{"formula": "Zn2AuAgZr2", "sg": "P-6m2, no. 187", "case": "at 7.5 gigapascals", "xc": "HISS", "remark": "without LO-TO splitting", "maximum zone-center phonon frequency (no LO-TO splitting) [1/cm]": 260}
{"formula": "anti-ThCr2Si2-type BiLa2O2", "case": "(001) in-plane biaxial strain of +1.6%, no out-of-plane cell relaxation", "xc": "r²SCAN", "remark": "without LO-TO splitting", "maximum zone-center phonon frequency (no LO-TO splitting) [1/cm]": 411}